Q: What does harmonic transition-state theory on RPBE//rev-vdW-DF2 give for the reaction CH3CH2I* → CH3CHI* + H* on Ru(0001) precovered with 9.8 CO per nm² (1.02 nm² cell) (remark: any barrier to entering the layer is left out; further bonds break past the saddle)?
A: The log10(reaction probability per collision from the gas) at 300 °C, site blocking by the layer ignored is -21.9.

Task: estimate the harmonic transition-state theory on rev-vdW-DF2 result for the reaction MoCp(CO)2(NO)* → MoCp(CO)2* + NO* on Mo(321) precovered with 10.8 H per nm² (surface cell area 1.67 nm²) (remark: this method missed its lab check on clean surfaces' barriers; a lower path, on which other bonds change too, may exist; may be too fast, as any rise to the separated fragments isn't counted).
Answer: log10(reaction probability per collision from the gas) at 300 °C, site blocking by the layer ignored 0.0